DFT results

With DFT-PBEsol, we obtain for ZnIn2N (No. 63) (+1.5% uniaxial deformation along [100]) an average volume per atom of 16.8 Å^3/atom.
Calculations on FeMn3Hf2 (No. 166) (+2.25% biaxial strain parallel to (10-10)) with DFT-PBEsol yield an average volume per atom of 13.9 Å^3/atom.
Calculations on HfTiAu2 (C2/m) (+1.2% uniaxial strain along [100]) with PET-OMat-S (machine-learned potential) yield an average volume per atom of 18.4 Å^3/atom.
With rev-vdW-DF2, we obtain for Zr2Se5S (No. 6) an average volume per atom of 23.3 Å^3/atom.
With MACE-MPA-0 (machine-learned potential), we obtain for Rh2SrSiGe (No. 42) (atomic ordering with Fmm2 symmetry) an average volume per atom of 19.0 Å^3/atom.
With DFT-PBEsol, we obtain for Sc6TeSe (No. 38) (+1% biaxial strain parallel to (001)) an average volume per atom of 21.9 Å^3/atom.
With DFT-PBEsol, we obtain for Ga5CrY (No. 123) (ferromagnetic (100) planes stacked antiferromagnetically) an average volume per atom of 17.6 Å^3/atom.
Calculations on TiSiC2 (No. 186) with DFT (LDA) yield an average volume per atom of 11.3 Å^3/atom.
Calculations on Al6CuNiIr2 (No. 38) (pressurized to 5 GPa) with DFT-PBEsol yield an average volume per atom of 13.2 Å^3/atom.
Calculations on AlAu (No. 11) with PET-OMAD-S (machine-learned potential) (remark: doubtful: it relaxed to a cell whose proportions differ from the given one's by over 8%) yield an average volume per atom of 17.0 Å^3/atom.
With optB88-vdW, we obtain for Pb4Po3Te (No. 221) an average volume per atom of 36.7 Å^3/atom.
Calculations on InV5C2 (No. 71) with DFT (r2SCAN) yield an average volume per atom of 12.0 Å^3/atom.